Q: What does PBEsol give for an adsorbed Mo monomer on Cu(100) stretched biaxially by 3% (remark: the same calculation in r2SCAN+rVV10 missed its lab check on metal adatoms)?
A: The energy change on adsorbing an isolated atom on the surface (negative if bound) is -3.225 eV.